DFT results

When In₂NP (space group Pmn2₁) is calculated with PBEsol, the lowest optical phonon at the zone centre (negative if imaginary) is 41.87 cm⁻¹. We ran rVV10 on Ti₂CO₂ (space group I4/mmm) and found that its lowest optical phonon at the zone centre (negative if imaginary) is -208.4 cm⁻¹. We ran PET-OMat-S (machine-learned potential) on BaLi2 (space group P6/mmm) and found that its lowest optical phonon at the zone centre (negative if imaginary) is 158.2 cm⁻¹. We ran SCAN on Pb3SnSeTe3 (space group P4/mmm) and found that its lowest optical phonon at the zone centre (negative if imaginary) is -48.42 cm⁻¹. We ran PET-OMat-S (machine-learned potential) on Pd₄GeSi₃ (space group Pm) and found that its lowest optical phonon at the zone centre (negative if imaginary) is 81.31 cm⁻¹. We ran PBEsol on CoCuMo2 (space group P4/mmm) and found that its lowest optical phonon at the zone centre (negative if imaginary) is 131.8 cm⁻¹. When Li2SrTa2S7 (space group I4/mmm) is calculated with PET-MAD-S 1.6 (machine-learned potential), the lowest optical phonon at the zone centre (negative if imaginary) is -112.7 cm⁻¹. When an ultrathin sheet of AsSbSeTe₂ is calculated with MACE-MPA-0 (machine-learned potential), the lowest optical phonon at the zone centre (negative if imaginary) is 47.93 cm⁻¹. When BaReH9 (space group P63/mmc) is calculated with PBE, the lowest optical phonon at the zone centre (negative if imaginary) is 54.66 cm⁻¹ and the mean electronic relative permittivity is 3.721. When GeSc2SeTe3 (space group Imm2) is calculated with PBEsol, the lowest optical phonon at the zone centre (negative if imaginary) is 23.32 cm⁻¹. We ran PBE on B2 ruthenium aluminide (space group Pm3̄m) ((001)-plane biaxial strain: +2.4%) and found that its lowest optical phonon at the zone centre (negative if imaginary) is 288.8 cm⁻¹. We ran PBEsol on In₂PAs (space group P4̄m2) (shear strain of +2.4% between the [110] and [001] directions) and found that its lowest optical phonon at the zone centre (negative if imaginary) is 55.78 cm⁻¹. When SnGe₃S₄ (space group C2/m) is calculated with PET-MAD-S 1.6 (machine-learned potential), the lowest optical phonon at the zone centre (negative if imaginary) is -101.9 cm⁻¹. We ran PBE on carbon dioxide (CO₂) (space group P4₂/mnm) (pressure: 4.5 GPa) and found that its lowest optical phonon at the zone centre (negative if imaginary) is -670.3 cm⁻¹. When Ta₃MoVC₅ (space group R3m) is calculated with PET-OMAD-S (machine-learned potential), the lowest optical phonon at the zone centre (negative if imaginary) is 78.70 cm⁻¹. When wurtzite SiGe (space group P63mc) is calculated with PBE, the lowest optical phonon at the zone centre (negative if imaginary) is 70.11 cm⁻¹. We ran MACE-MPA-0 (machine-learned potential) on scandium aluminate (ScAlO₃) (space group R3c) (pressure: 4 GPa) and found that its lowest optical phonon at the zone centre (negative if imaginary) is 231.6 cm⁻¹. We ran PET-MAD-S 1.6 (machine-learned potential) on HfZrTi2O8 (space group Cmm2) (-1% uniaxial strain along [100]) and found that its lowest optical phonon at the zone centre (negative if imaginary) is -36.45 cm⁻¹. Experimentally, unstrained MgO (Fm-3m) has an electronic permittivity of 3.01. We ran PBE on wurtzite magnesia (space group P6₃mc) ((101̄0)-plane biaxial strain: -1%) and found that its lowest optical phonon at the zone centre (negative if imaginary) is 187.3 cm⁻¹ and its mean electronic relative permittivity is 2.976. We ran SevenNet-l3i5 (machine-learned potential) on Ca₃SnNb₂O₉ (space group P3̄m1) and found that its lowest optical phonon at the zone centre (negative if imaginary) is -214.0 cm⁻¹. When Al₃PAs₂ (space group P6₃mc) is calculated with PET-OMat-S+D3(BJ) (machine-learned potential), the lowest optical phonon at the zone centre (negative if imaginary) is 45.15 cm⁻¹. We ran PBEsol on KTlAl2Cl8 (space group Cmmm) and found that its lowest optical phonon at the zone centre (negative if imaginary) is -61.64 cm⁻¹. When CSi₃ (space group P3m1) is calculated with PBEsol, the lowest optical phonon at the zone centre (negative if imaginary) is 130.7 cm⁻¹. When InGa₂N₃ (space group I4̄m2) ((001)-plane biaxial strain: +1%) is calculated with CHGNet 0.3.0 (machine-learned potential), the lowest optical phonon at the zone centre (negative if imaginary) is 104.3 cm⁻¹.